DFT results

[harmonic transition-state theory on RPBE//rev-vdW-DF2] CHCHC(O)CHCHCCH* → CHCHC(O)CHCHC* + CH* on Mo(110): log₁₀ of the forward rate constant k_f (s⁻¹) at 200 °C = 6.1, log₁₀ of the forward rate constant k_f (s⁻¹) at 300 °C = 7.3, log₁₀ of the forward rate constant k_f (s⁻¹) at 400 °C = 8.2, log10 of the reverse rate constant in s⁻¹ at 300 °C, per site at unit coverages = 1.9
[harmonic transition-state theory on r2SCAN+rVV10//rev-vdW-DF2] elementary step CH₂OH* + * → HCHO* + H* on Ru(101̄1) (remark: the same calculation in rev-vdW-DF2 missed its lab check on barriers): log₁₀ of the forward rate constant k_f (s⁻¹) at 200 °C = 8.0, log₁₀ of the forward rate constant k_f (s⁻¹) at 300 °C = 8.9, log₁₀ of the forward rate constant k_f (s⁻¹) at 400 °C = 9.6, log10 of the reverse rate constant in s⁻¹ at 300 °C, per site at unit coverages = -0.2
[harmonic transition-state theory on RPBE//rev-vdW-DF2] Ir(CH₃C(O)CC(CH₃)O)* → Ir* + CH₃C(O)CC(CH₃)O* on Ir(211) (remark: no saddle, and the path may rise further): log₁₀ of the forward rate constant k_f (s⁻¹) at 200 °C = 11.5, log₁₀ of the forward rate constant k_f (s⁻¹) at 300 °C = 11.7, log₁₀ of the forward rate constant k_f (s⁻¹) at 400 °C = 11.8, log10 of the reverse rate constant in s⁻¹ at 300 °C, per site at unit coverages = 6.0
[harmonic transition-state theory on rev-vdW-DF2] the reaction cyclo[C(CHCH2)CHCHCHCH]* + O* → cyclo[C(CHCH)CHCHCHCH]* + OH* on Rh(111) (remark: this method missed its lab check on barriers): common logarithm of the rate constant of the forward reaction in s⁻¹ per site, at 200 °C and unit coverages = -0.8, common logarithm of the rate constant of the forward reaction in s⁻¹ per site, at 300 °C and unit coverages = 1.7, common logarithm of the rate constant of the forward reaction in s⁻¹ per site, at 400 °C and unit coverages = 3.4, log10 of the reverse rate constant in s⁻¹ at 300 °C, per site at unit coverages = 3.4